compound; system; functional; remark; r_min(Rh–O), charge state q = -1 [angstrom]; distance of the Rh atom from the lattice site, charge -1 [angstrom]; r_min(Rh–O), charge state q = -2 [angstrom]; distance of the Rh atom from the lattice site, charge -2 [angstrom]; r_min(Rh–O), charge state q = -3 [angstrom]; distance of the Rh atom from the lattice site, charge -3 [angstrom]
tetragonal BaTiO3; substitutional rhodium impurity at the titanium site (RhTi); DD-RSH-CAM; the perfect host is probably unstable at 0 K; 2.04; 0.14; 2.09; 0.13; 2.23; 0.12